Calculated properties

| Crystal | Space group | System | Functional | Remark | Result |
|---|---|---|---|---|---|
| O_i in a-In-Ga-Zn-O (In:Ga:Zn = 3:1:1) | - | at a site where it rests at charge 0 as a peroxide ion, with O bonded to In at 2.26 Å, In at 2.29 Å, In at 2.31 Å, and O bonded to In at 2.27 Å, In at 2.28 Å, Fermi level at the conduction band minimum, against ½O2 | r²SCAN | a learned potential made the glass; not checked against measurements, and a related check on crystals missed; one site in one model | formation energy of the defect in the 0 charge state 0.22 eV; formation energy of the defect in the -2 charge state 0.08 eV |
| F interstitial in amorphous InGaZnO₄ | - | site occupied as fluoride at defect charge -1, F sitting 1.95 and 2.43 Å from two Zn cations and 2.06 Å from one Ga, electron chemical potential at the CBM, ½F₂ reference state | r²SCAN | a learned potential made the glass; not checked against measurements; one site in one model; includes a lasting rearrangement of the glass | formation energy of the defect in the -1 charge state -3.09 eV |
| adsorbed CH₃CH(CH₂)OH on Mo(110) | - | - | rev-vdW-DF2 | this method missed its lab check | formation energy taking CH₄(g), H₂O(g) and H₂(g) as reference states 1.29 eV |
| W(CH₃)₂/t-WSi₂(112) (Si-terminated) | - | - | RPBE//rev-vdW-DF2 | the same calculation in rev-vdW-DF2 missed its lab check; some starts fell apart, so it may be short-lived | energy of formation from W(s), CH₄(g) and H₂(g) 1.72 eV |
| Rh(cyclo[CH2CHCHCHCHCH])(MeCp) adsorbed on Rh(211) | - | - | optB88-vdW//rev-vdW-DF2 | the same calculation in rev-vdW-DF2 missed its lab check; a bond is so stretched that an adsorbate may be little more than its pieces | energy of formation from Rh(s), CH₄(g) and H₂(g) 8.50 eV |
| interstitial F in amorphous In-Ga-Zn oxide (In:Ga:Zn = 4:2:3) | - | mean over sites, Fermi level at the conduction band minimum, against ½F2 | HSE06 | a learned potential made the glass; not checked against measurements | formation energy of the defect in the -1 charge state -3.12 eV |
| adsorbed CHCCHCHC on Ir(111) | - | - | rev-vdW-DF2 | this method missed its lab check | formation energy with CH₄(g) and H₂(g) as reference states 4.63 eV |
| cubic TaC | Fm3̄m | neutral Ta vacancy defect (VTa) | RPBE on r2SCAN geometries | not checked against measurements | defect formation energy with the Ta chemical potential set to bulk Ta 3.37 eV |
| adsorbed CH₃C(C)C on Ru(101̄5) | - | - | r2SCAN+rVV10//rev-vdW-DF2 | the same calculation in rev-vdW-DF2 missed its lab check | formation energy with CH₄(g) and H₂(g) as reference states 3.74 eV |
| an O vacancy near the interface of amorphous Al2O3 on amorphous InGaZn4O7 | - | 0.4 Å into the amorphous Al2O3 from interface 2, at a site bonded to 2 Al + 1 In, Fermi level at the VBM of amorphous InGaZn4O7, against O2 molecules | HSE06 | one site in one model; not checked against measurements | formation energy, charge state +1 3.01 eV; formation energy, charge state 0 5.23 eV |
| Mo(CH3C(CH2)(CH3)N)((CH3)3CN) adsorbed on Mo/N-terminated β-Mo2N(001) | - | - | rev-vdW-DF2 | this method missed its lab check; the program warned about an electronic state | reaction energy to form it from solid molybdenum and gaseous CH₄, NH₃ and H₂ 3.72 eV |
| cyclo[CH2CH2CH2CH2CH2CH] adsorbed on Al-terminated γ-TiAl(110) | - | - | RPBE//rev-vdW-DF2 | the same calculation in rev-vdW-DF2 missed its lab check | formation energy with CH₄(g) and H₂(g) as reference states 5.71 eV |
| interstitial O in non-crystalline In-Ga oxide of metal ratio In:Ga = 1:1 | - | at a site where it rests at charge 0 as a peroxide ion, with O bonded to Ga at 1.92 Å, In at 2.27 Å, and O bonded to Ga at 1.91 Å, Ga at 2.05 Å, Fermi level at the conduction band minimum, against ½O2 | HISS | a learned potential made the glass; not checked against measurements, and a related check on crystals missed; one site in one model | formation energy of the defect in the 0 charge state 0.74 eV; formation energy of the defect in the -2 charge state -1.39 eV |
| doubly H-occupied O vacancy in amorphous Ga₂O₃ | - | averaged over sites, E_F = CBM, ½O₂ and ½H₂ references | HSE06 (relaxed in HSE06) | a learned potential made the glass; not checked against measurements | formation energy of the defect in the +2 charge state 4.93 eV; formation energy of the defect in the 0 charge state 4.46 eV |
| adsorbed CHCHCCO on Cu(111) | - | - | optB88-vdW//rev-vdW-DF2 | the same calculation in rev-vdW-DF2 missed its lab check | formation energy taking CH₄(g), H₂O(g) and H₂(g) as reference states 6.51 eV |
| CH2CHCHCH adsorbed on Si-terminated C54-TiSi2(111) | - | - | r2SCAN+rVV10//rev-vdW-DF2 | the same calculation in rev-vdW-DF2 missed its lab check; the surface itself rearranges | formation energy with CH₄(g) and H₂(g) as reference states 4.36 eV |